Simulation summary

With r2SCAN+rVV10, we obtain for zinc-blende-phase AlN alloyed with As on 8.33% of the anion sublattice (Al48N44As4 periodic cell, no epitaxial constraint, relaxed lattice) an effective coordination number of Al of 3.8, a mean bond length of Al of 1.915 Å, an effective coordination number of N of 4.0, a mean bond length of N of 1.907 Å, an effective coordination number of As of 4.0 and a mean bond length of As of 2.294 Å.
Calculations on zinc-blende-type AlN alloyed with Mg and Ge at cation fractions of 12.5% and 12.5%, respectively (zero stress, one Al36Mg6Ge6N48 special quasirandom structure (SQS)) with r2SCAN+rVV10 yield an effective coordination number of Al of 3.9, a mean bond length of Al of 1.891 Å, an effective coordination number of Ge of 3.9, a mean bond length of Ge of 1.874 Å, an effective coordination number of Mg of 4.0 and a mean bond length of Mg of 2.035 Å.
With r2SCAN+rVV10, we obtain for zinc-blende-type AlN alloyed with Mg and V at cation fractions of 8.33% and 4.17%, respectively (zero stress, one Al42Mg4V2N48 special quasirandom structure (SQS)) an effective coordination number of Al of 3.9, a mean bond length of Al of 1.890 Å, an effective coordination number of V of 4.0, a mean bond length of V of 1.820 Å, an effective coordination number of Mg of 3.9 and a mean bond length of Mg of 2.034 Å.
With r2SCAN+rVV10, we obtain for zinc blende AlN with Zn on 8.33% of the cation sites and Sn on 8.33% of the cation sites (stress-free, one quasi-random Al40Zn4Sn4N48 cell) an effective coordination number of Al of 4.0, a mean bond length of Al of 1.894 Å, an effective coordination number of Sn of 4.0, a mean bond length of Sn of 2.044 Å, an effective coordination number of Zn of 4.0 and a mean bond length of Zn of 2.027 Å.
Calculations on zinc-blende-type AlN alloyed with Mg and Sn at cation fractions of 25% and 25%, respectively (zero stress, one Al24Mg12Sn12N48 special quasirandom structure (SQS)) with r2SCAN+rVV10 yield an effective coordination number of Al of 3.9, a mean bond length of Al of 1.904 Å, an effective coordination number of Sn of 4.0, a mean bond length of Sn of 2.061 Å, an effective coordination number of Mg of 3.9 and a mean bond length of Mg of 2.061 Å.
Calculations on (Li, Ta)-codoped AlN in the rocksalt structure (16.7% and 16.7% of cation sites, respectively) (zero stress, one Al32Li8Ta8N48 special quasirandom structure (SQS)) with r2SCAN+rVV10 yield an effective coordination number of Al of 5.7, a mean bond length of Al of 2.033 Å, an effective coordination number of Ta of 5.5, a mean bond length of Ta of 2.053 Å, an effective coordination number of Li of 5.7 and a mean bond length of Li of 2.129 Å.
With r2SCAN+rVV10, we obtain for Al-doped t-ZrO2 (P42/nmc, 12.5% cation substitution, 3.12% of O sites vacant for charge compensation, dopants filling successive cation planes normal to the polar-phase c axis) (Zr28Al4O62 periodic cell, no epitaxial constraint, relaxed lattice) an effective coordination number of Al of 4.1, a mean bond length of Al of 1.807 Å, an effective coordination number of Zr of 6.6, a mean bond length of Zr of 2.147 Å, an effective coordination number of O of 3.0 and a mean bond length of O of 2.082 Å.
With r2SCAN+rVV10, we obtain for layered hexagonal (held flat) AlN with Be on 4.17% of the cation sites and Ti on 4.17% of the cation sites (stress-free, one quasi-random Al44Be2Ti2N48 cell) an effective coordination number of Al of 4.7, a mean bond length of Al of 1.942 Å, an effective coordination number of Be of 3.8, a mean bond length of Be of 1.861 Å, an effective coordination number of Ti of 4.7 and a mean bond length of Ti of 1.965 Å.
With r2SCAN+rVV10, we obtain for zinc-blende-type Al0.75Sc0.25N alloyed with Ca and Si at cation fractions of 2.08% and 2.08%, respectively (zero stress, one Al34Sc12SiCaN48 special quasirandom structure (SQS)) an effective coordination number of Al of 4.0, a mean bond length of Al of 1.908 Å, an effective coordination number of Sc of 4.0, a mean bond length of Sc of 2.064 Å, an effective coordination number of Ca of 4.0 and a mean bond length of Ca of 2.225 Å.